{"compound": "La9Bi5O5", "space_group": "P4/n", "method": "r²SCAN+rVV10", "states at Fermi level with spin-orbit coupling [per eV per atom]": 0.35}
{"compound": "La6AgAu5", "space_group": "Immm", "method": "r²SCAN", "states at Fermi level with spin-orbit coupling [per eV per atom]": 0.75}
{"compound": "Hf2Pd3", "space_group": "Cmcm", "method": "r²SCAN", "states at Fermi level with spin-orbit coupling [per eV per atom]": 0.45}
{"compound": "Zr5Ga2Sn", "space_group": "I4/mcm", "method": "r²SCAN", "states at Fermi level with spin-orbit coupling [per eV per atom]": 0.69}
{"compound": "Pt9AgGa2", "space_group": "P4/mmm", "method": "r²SCAN", "states at Fermi level with spin-orbit coupling [per eV per atom]": 0.90}
{"compound": "NaHg2Br", "space_group": "Cmcm", "method": "r²SCAN+rVV10", "states at Fermi level with spin-orbit coupling [per eV per atom]": 0.10}
{"compound": "Hf3NiPd2Ga3", "space_group": "P-6", "method": "r²SCAN", "states at Fermi level with spin-orbit coupling [per eV per atom]": 0.20}
{"compound": "Sc2Mg2Au3", "space_group": "R-3m", "method": "r²SCAN", "states at Fermi level with spin-orbit coupling [per eV per atom]": 0.58}
{"compound": "SrAu12Al6", "space_group": "R-3m", "method": "r²SCAN", "states at Fermi level with spin-orbit coupling [per eV per atom]": 0.28}
{"compound": "La3AuC", "space_group": "C2/m", "method": "r²SCAN", "states at Fermi level with spin-orbit coupling [per eV per atom]": 0.55}
{"compound": "Sc2RhAu6", "space_group": "C2/m", "method": "r²SCAN", "states at Fermi level with spin-orbit coupling [per eV per atom]": 0.31}
{"compound": "NiRuIr2", "space_group": "P4/mmm", "method": "r²SCAN", "states at Fermi level with spin-orbit coupling [per eV per atom]": 1.19, "cohesive energy with spin-orbit coupling [eV/atom]": 5.87}